Calculated properties

r2SCAN run on amorphous In-Ga mixed oxide with a molar In-to-Ga ratio of 3:1, O atom (bonded to 4 In; to 3 In without the defect; 3.65 Å from the defect) at interstitial H (charge -1; as a hydroxyl; nearest metals Ga at 2.5 Å, In at 2.6 Å, In at 2.9 Å, Ga at 3.0 Å and In at 3.1 Å) (remark: not checked against measurements; a learned potential made the glass; metals trap two of the electrons, and in HSE06 such forms are almost never as stable as charge +1; without the cell's charged background, about 0.2 eV higher per unit of positive charge; with the core hole its sign may differ) finished: initial-state O 1s binding energy relative to the average for oxygen in the defect-free film = 0.00 eV, initial-state ΔBE(O 1s) vs. the same atom without the defect = 0.49 eV
optB88-vdW//rev-vdW-DF2 run on the reaction Ti(C6H6)(NH3)* → Ti(C6H6)* + NH3* on N/Ti-terminated TiN(100) (remark: this method puts whole depositions too far uphill) finished: energy of reaction with all species adsorbed separately = 0.06 eV
transition-state theory on optB88-vdW//r²SCAN+rVV10 run on clean (110) surface of tungsten, tetrakis(ethylmethylamido)hafnium adsorbed on a full inhibitor layer of 3-hexyne (bound by hexyne → C6H9* + ½ H2; 3.4 per nm²), A = 1.48 nm², P = 10 Pa (remark: not checked against measurements; with estimated vibrations) finished: common logarithm of the fraction of sites occupied by the intact molecule at equilibrium at 250 °C, disregarding reactions = -7.2
ωB97M-V//ωB97X-D3(BJ) run on gaseous CoCl2(NMe3), name: dichloro(trimethylamine)cobalt (remark: not checked against measurements) finished: vertical IE = 9.34 eV, EA_v = 1.23 eV, adiabatic electron affinity Eea = 1.45 eV, anion vertical detachment energy = 1.76 eV
transition-state theory on r²SCAN+rVV10 run on amorphous SiO₂ with 4.1 OH/nm², MoO2Cl2 adsorbed on a full inhibitor layer of pinacolborane (bound by HBpin + H* → BC6H12O2* + H2; 2.8 per nm²), less one molecule per cell,, 1.45 nm² periodic slab model (remark: not checked against measurements; one patch of a glass that a learned potential made; the slab has a lower form; with estimated vibrations) finished: activation energy for molecular desorption from the Arrhenius equation at 400 °C = 0.49 eV, log10 of the frequency factor for molecular desorption in s⁻¹ at 400 °C = 16.4, log10 of the rate coefficient for molecular desorption in s⁻¹ at 250 °C = 11.7, log10 of the rate coefficient for molecular desorption in s⁻¹ at 400 °C = 12.7
transition-state theory on optB88-vdW//r²SCAN+rVV10 run on clean (111) surface of copper, reaction [C4H9S]* + Hf(OiPr)4 → OiPr* + [C4H9S]Hf(OiPr)3* (Hf(OiPr)4 = tetraisopropoxohafnium) at a full inhibitor layer of butanethiol (bound by BuSH → C4H9S* + ½ H2; 6.1 per nm²), A = 1.48 nm², P = 10 Pa (remark: not checked against measurements; a higher saddle may lie on the way; a surface atom is drawn up, over an unknown barrier; an inhibitor lifts off the surface, over an unknown barrier; an unconfirmed saddle; with estimated vibrations) finished: decadic logarithm of the rate coefficient in s⁻¹ for reaction out of the adsorbed state at 250 °C = -11.2
HSE06 on r²SCAN geometries run on SiC (P63mc), double Shockley stacking fault (6,2) on (0001), 4H polytype, Zhdanov numbers counted towards the Si face, repeated every 50 Å finished: computed bandgap narrowing = 0.700 eV, valence-band offset relative to the perfect crystal (positive when the edge is higher) = 0.038 eV, conduction band offset relative to the perfect crystal (positive upward) = -0.661 eV, computed band gap of the perfect crystal = 3.139 eV
scalar-relativistic CCSD(T) run on Na + Cs system (two neutral atoms in free space), CM-frame energies, classical scattering off the repulsive wall of the lowest electronic state found (remark: not checked against measurements) finished: transport cross-section σtr at E = 100 eV = 3.97 Å², transport cross-section σtr at E = 300 eV = 2.27 Å², transport cross-section σtr at E = 1000 eV = 1.14 Å²
HSE06 run on zinc-blende SiGe (F-43m), Se on Si's site, an ordered alloy, in its lowest form at each charge (remark: not checked against measurements) finished: formation energy relative to the unstrained crystal at -1.5% hydrostatic volume strain, defect charge 0 = 72 meV, formation energy relative to the unstrained crystal at +1.5% hydrostatic volume strain, defect charge 0 = -73 meV, change in defect formation energy at -2% biaxial strain in the (001) plane for charge state 0 = 80 meV, change in defect formation energy at +2% biaxial strain in the (001) plane for charge state 0 = -166 meV, formation energy relative to the unstrained crystal at -1% strain under [110] uniaxial stress, defect charge 0 = 20 meV, formation energy relative to the unstrained crystal at +1% strain under [110] uniaxial stress, defect charge 0 = -41 meV
HSE06//r²SCAN+rVV10 run on initially clean α-Al₂O₃(0001) surface with 10.2 O atoms per nm² each replaced by 2 F, removal of one surface atom as AlF3(g), in-plane supercell area: 1.37 nm2 (remark: not checked against measurements; a rebuilt layer, which a real surface needn't reach; an upper bound) finished: removal energy of the most easily removed site found, with surface species providing any ligands = 2.11 eV
LDA run on wz-GaN with a cation-site Sc concentration of 33.3%, uniform switching path through layered-hexagonal, (0001) film, ε_biax = -1%, one quasirandom Ga₃₂Sc₁₆N₄₈ cell finished: spontaneous polarization Ps (half the switched charge along c) = 124.0 μC/cm²
r²SCAN+rVV10//rev-vdW-DF2 run on Cu(P(CH3)3)Cp adsorbed on Al-terminated θ-CuAl2(001) (remark: the same calculation in rev-vdW-DF2 missed its lab check on binding energies) finished: G_ads (harmonic), 10 Pa, 200 °C = -0.39 eV, G_ads (harmonic), 10 Pa, 300 °C = -0.11 eV, G_ads (harmonic), 10 Pa, 400 °C = 0.17 eV